Formula	Symmetry	Method	Canting angle [°]	Weak ferromagnetic moment per magnetic atom [μ_B]
LuCrO3	Pnma	r²SCAN+U with spin-orbit coupling	2.19	0.108